Relaxed structures from a DFT study of the aqueous cleavage of the Si-O bond of Si(GeH3)3-OH (a cluster model of SiGe) by acid hydrolysis with H3O⁺; 3 further explicit waters

They can include metastable forms and fragments. Learned potentials proposed many of the starting structures.

The reactants' complex (3 Ge, 19 H, 5 O and 1 Si atoms, charge +1, singlet), relaxed in B3LYP-D4 in a continuum of water:
28
pbc="F F F"
Ge 0.819 0.346 -2.149
Si -0.72 -0.918 -0.811
Ge -2.949 -0.065 -0.949
Ge -0.648 -3.221 -1.476
O -0.257 -0.792 0.811
O 2.409 -1.005 1.189
O -0.776 3.254 0.334
O -0.314 1.45 2.109
O 2.192 1.385 2.581
H 0.705 1.865 -1.893
H 2.269 -0.076 -1.82
H 0.573 0.1 -3.652
H -3.466 -0.229 -2.392
H -3.887 -0.843 -0.002
H -3.014 1.431 -0.576
H -1.052 -3.362 -2.958
H 0.776 -3.793 -1.306
H -1.613 -4.075 -0.626
H -0.405 0.564 1.618
H 2.792 -1.796 1.602
H 0.702 -0.984 0.991
H 2.843 -0.93 0.323
H -1.713 3.21 0.077
H -0.29 2.999 -0.468
H -0.501 2.184 1.416
H 0.688 1.495 2.359
H 2.408 0.523 2.152
H 2.43 1.281 3.516

The products' complex (3 Ge, 19 H, 5 O and 1 Si atoms, charge +1, singlet), relaxed in B3LYP-D4 in a continuum of water:
28
pbc="F F F"
Ge -1.667 1.12 0.45
Si 0.072 0.652 -1.136
Ge 1.798 2.305 -1.074
Ge -0.879 0.482 -3.33
O 1.479 -1.175 1.766
O -0.771 -2.286 2.201
O 0.806 -0.817 -0.727
O -1.042 -2.788 -0.515
O 1.707 1.106 2.935
H -2.411 2.419 0.072
H -1.112 1.284 1.881
H -2.695 -0.032 0.472
H 2.905 1.982 -2.098
H 1.199 3.684 -1.415
H 2.45 2.395 0.322
H 0.2 0.156 -4.384
H -1.947 -0.633 -3.371
H -1.556 1.813 -3.719
H 0.579 -1.608 2.042
H -1.44 -1.636 2.471
H -0.995 -2.517 1.268
H 1.355 -0.99 0.778
H 1.562 -0.268 2.238
H 0.193 -1.599 -0.748
H -1.882 -2.552 -0.942
H -0.843 -3.686 -0.826
H 0.817 1.467 3.086
H 2.114 1.722 2.301

An intermediate (3 Ge, 19 H, 5 O and 1 Si atoms, charge +1, singlet), relaxed in B3LYP-D4 in a continuum of water:
28
pbc="F F F"
Ge 1.415 -0.842 -0.947
Si -0.058 0.557 0.314
Ge 0.465 2.878 0.57
Ge -2.302 -0.154 0.739
O -0.924 1.147 -1.698
O 0.633 -2.365 2.572
O 0.698 0.073 1.991
O -0.797 -3.571 0.615
O 0.895 2.484 -3.133
H 2.24 0.014 -1.929
H 2.384 -1.617 -0.032
H 0.592 -1.857 -1.768
H -0.579 3.768 -0.127
H 1.856 3.186 -0.02
H 0.491 3.216 2.076
H -2.389 -0.928 2.07
H -2.798 -1.067 -0.4
H -3.241 1.068 0.817
H -0.284 1.631 -2.293
H 0.126 -2.828 1.85
H -1.267 0.407 -2.225
H 1.522 -2.755 2.559
H 0.436 0.588 2.774
H 0.693 -0.946 2.256
H -1.737 -3.352 0.721
H -0.564 -3.219 -0.259
H 1.728 2.001 -2.999
H 0.762 2.483 -4.094
